Simulation summary

According to r2SCAN, interfacial B in the Ru(0001)/Ti(0001) coincidence cell (solute coverage 1 atom per 1.01 nm², 16:13 coincidence cell, 13.9° rotation, Ti strained 2.2% and 2.2%) (remark: not checked against measurements; an idealized interface, with no sites tried inside the Ti; the conductor would break within itself first) has a free-surface segregation energy from an interstitial site in bulk Ru (negative if bound) (solute on the Ru fracture surface) of -1.26 eV.